First-principles data

At the DFT-PBEsol level, molybdenum monoarsenide [P3m1] shows a D(E) averaged from about 0.4 eV below to about 0.4 eV above E_F of 0.470 states/eV per atom. At the DFT-PBEsol level, P_As in MgPd7As2Te2 [I4/mmm] (1 in every 4 substituted) shows a D(E) averaged from about 0.4 eV below to about 0.4 eV above E_F of 0.398 states/eV per atom. At the rMS-RPBEl level, PtPdAg14 [Amm2] shows a D(E) averaged from about 0.4 eV below to about 0.4 eV above E_F of 0.318 states/eV per atom. At the DFT-r2SCAN level, FeRh3Al2 [P4/mmm] shows a D(E) averaged from about 0.4 eV below to about 0.4 eV above E_F of 0.413 states/eV per atom, a spin polarization near the Fermi level of -47.75 % and a maximum spin magnetic moment on a single atom of 3.381 μ_B. According to DFT-HSE06, Y5Ir2Pb [Fmmm] has a D(E) averaged from about 0.4 eV below to about 0.4 eV above E_F of 0.752 states/eV per atom. At the r2SCAN+D3(BJ) level, neutral V_Rh in RhPt2 [I4/mmm] (simulation box of 27 atoms) shows a D(E) averaged from about 0.4 eV below to about 0.4 eV above E_F of 1.398 states/eV per atom. According to DFT-PBEsol, neutral B_i in AuAg4In7 [Amm2] (simulation box of 24 atoms) has a D(E) averaged from about 0.4 eV below to about 0.4 eV above E_F of 0.346 states/eV per atom. At the HSE12s level, neutral V_Zr (3-fold site) in Zr4InN2 [Cmcm] (simulation box of 28 atoms) shows a D(E) averaged from about 0.4 eV below to about 0.4 eV above E_F of 0.325 states/eV per atom. According to r2SCAN+D3(BJ), neutral H_i in Y6Al2N [Fm-3m] (simulation box of 36 atoms) has a D(E) averaged from about 0.4 eV below to about 0.4 eV above E_F of 0.751 states/eV per atom. According to r2SCAN+SOC, Pb_Ag in Pd5Ag2 [C2/c] (with 12.5% lead) has a D(E) averaged from about 0.4 eV below to about 0.4 eV above E_F of 1.129 states/eV per atom. At the DFT-PBEsol level, Fe5Pt4 [I4/mmm] shows a D(E) averaged from about 0.4 eV below to about 0.4 eV above E_F of 1.070 states/eV per atom, a spin polarization near the Fermi level of -33.40 % and a maximum spin magnetic moment on a single atom of 2.741 μ_B. At the AM05 level, Co2AuAgSn4 [C2/m] shows a D(E) averaged from about 0.4 eV below to about 0.4 eV above E_F of 0.639 states/eV per atom.